Simulation summary

Formula; Space group; Functional; Volume [Å³/atom]
BaZr2Ru3PtAl2; P4/nmm; DFT (r2SCAN); 20
Sc4ZrTi2N8; Immm; DFT (r2SCAN); 11